Computed values

With LDA, we obtain for a neutral N vacancy (site 7 of 8) in InGa7N8 (space group P3m1) (48-atom cell) a mean radial displacement of the defect's first coordination shell (positive outward) of -0.068 Å and a displacement d_max of the most displaced host atom of 0.104 Å.
With PBEsol, we obtain for a neutral tin monovacancy (VSn) in Ti2CSn MAX phase (+1.6% biaxial epitaxial strain on (0001) (ordered-phase indexing), 32-atom simulation cell) a mean radial displacement of the defect's first coordination shell (positive outward) of -0.001 Å and a displacement d_max of the most displaced host atom of 0.038 Å.